Calculated properties

SrYAuS3 (Cmcm) by vdW-DF-cx -> average volume per atom 22.2 Å³/atom
Ge3 Te8 Ti1 (P2) by MACE-MPA-0 (machine-learned potential) (remark: doubtful: the cell and its end members may not have kept one structure) -> energy of mixing ΔE_mix (reference states: GeTe2 and TiTe2, both in space group Pbcn) 8.222 meV atom⁻¹